compound & space group & system & functional & remark & result & lab value \\
\hline
Ba2Si3Ge & Imm2 & (010) surface, 4.7 Å film & GGA-PBEsol & - & E$_{vac}$ − E$_F$ 2.3 eV & - \\
ordered Ta$_{0.5}$Nb$_{0.5}$Co$_2$ & F$\bar{4}$3m, no. 216 & V$_{Nb}^{0}$, periodic cell with 24 atoms & GGA-PBEsol & - & electronic density of states near the Fermi level (within about 0.4 eV) 1.430 states/eV per atom; spin polarization near E$_F$ -11.03 % & - \\
2H-SnS2 & P-3m1 & - & HSE03 & - & computed band gap E$_g$ 1.9 eV & band gap = 2.2 eV (298 K, direct) \\
B$_2$NP & R3m, no. 160 & C$_{P}$, 1 out of 7 & GFN1-xTB (tight binding) & - & computed largest E$_g$ near the Fermi energy 2.074 eV; computed highest occupied to lowest unoccupied eigenvalue gap 0.000 eV & - \\
HfC (hafnium(IV) carbide) & P6$_3$mc, no. 186 & (11$\bar{2}$0) surface plane, film 9.4 angstroms in thickness & PET-OMAD-S (machine-learned potential) & - & surface energy σ 2.0 J m-2 & HfC (phase not stated): mean surface energy = 2.13 J/m² (1723 K, multiphase equilibrium) \\
Fe$_2$Ni$_3$Al$_5$ & C2/m, no. 12 & (010) surface plane, film 5.9 angstroms in thickness & GGA-PBEsol & doubtful & electronic density of states near the Fermi level (within about 0.2 eV) 0.860 states/eV per atom & - \\
AgAuTe & Cmcm, no. 63 & (100) surface plane, film 6.6 angstroms in thickness & GGA-PBEsol & - & conduction band minimum below the vacuum level 4.2 eV & - \\
In2GaAlO6 & P-6m2 & neutral Al interstitial, 30-atom cell, from the pure elements & GGA-PBE & doubtful: it includes the strain energy of another functional's geometry & formation enthalpy 3.4 eV & - \\
YOCl (yttrium oxide chloride) & P4/nmm, no. 129 & (101) surface plane, film 9.9 angstroms in thickness & HSE06@PBE & - & valence band maximum below the vacuum level 7.6 eV & - \\
LaCuOS (lanthanum copper oxysulfide) & P4/nmm, no. 129 & - & RPBE & doubtful: it includes the strain energy of another functional's geometry & ΔE$_f$ -1.9 eV atom⁻¹ & - \\
ordered Si$_{0.875}$Ge$_{0.125}$ & P$\bar{4}$3m, no. 215 & Ga$_{Ge}$, 1 out of 4 & r²SCAN & - & a 5.466 Å; average nearest-neighbor distance at the 4-coordinate dopant site 2.385 Å; relative change in volume per atom 0.070 % & - \\
MoSnS$_4$ & P$\bar{6}$m2, no. 187 & Sb$_{Sn}$, 1 out of 4 & r2SCAN+D3(BJ) & - & a 3.372 Å; lattice parameter c 12.25 Å; average nearest-neighbor distance at the 6-coordinate dopant site 2.584 Å; relative change in volume per atom 0.279 % & - \\
CoCu$_3$Sn$_4$ & P$\bar{3}$m1, no. 164 & (10$\bar{1}$0) surface plane, film 7.0 angstroms in thickness & GGA-PBE & - & E$_{vac}$ − E$_F$ 4.0 eV & - \\
low quartz (silicon(IV) oxide) & - & O$_{i}^{0}$, 27-atom host supercell, O-rich regime & PBE+D3 & doubtful: it includes the strain energy of another functional's geometry & formation enthalpy 2.3 eV & - \\
Pd3P & - & (010) film, about 7 Å thick, with Sc for the outermost Pd & GGA-PBEsol & - & E$_{vac}$ − E$_F$ 3.0 eV & - \\
RbLaAl$_2$As$_2$ & Pm, no. 6 & Sb$_{As}$ (3-fold site), 1 out of 8 & GGA-PBE & - & computed largest E$_g$ near the Fermi energy 0.302 eV; computed highest occupied to lowest unoccupied eigenvalue gap 0.302 eV & - \\